{"formula": "ordered Co5Mo0.5W0.5Si4", "sg": "I4/mmm", "xc": "BEEF-vdW", "remark": "doubtful: it includes the strain energy of another functional's geometry", "E_mix (ref. Co5WSi4 and Co5MoSi4, both P4/mmm) [meV atom⁻¹]": -0.935}